Calculations on the (0001) surface of ScAlCO (space group R-3m) (ending in half a plane of Sc over O, from the bulk band edges) with DFT-HSE06 yield a valence band maximum below the vacuum level of 2.77 eV.

With DFT-r2SCAN, we obtain for Fe on Al's site in wurtzite AlN (space group P63mc) a charge-state transition level (0/1+) referenced to the VBM of 0.35 eV and a charge-state transition level (1−/0) referenced to the VBM of 3.13 eV. In the lab, AlN (P63mc) shows a defect level above the valence band of 3 eV (polycrystal, for Fe, acceptor, (-/0) transition, photoluminescence excitation spectroscopy).

Calculations on the (100) surface of WMo3 (space group Fm-3m) (ending in 2 Mo over WMo) with DFT-r2SCAN yield a work function φ of 3.79 eV.

With DFT-r2SCAN, we obtain for SrAu2Sn2 (001) (space group P4/nmm) (terminated by Sr over Sn) a work function φ of 2.45 eV.